Compound	Symmetry	Functional	Lattice constant a [Å]	Lattice constant c [Å]	Density [g/cm³]	Mean distance to the nearest neighbour [Å]	Shortest distance between two atoms [Å]
Al$_5$Ni$_2$PtRu$_2$	P4/mmm, tetragonal	r2SCAN meta-GGA	3.012	14.26	8.339	2.525	2.481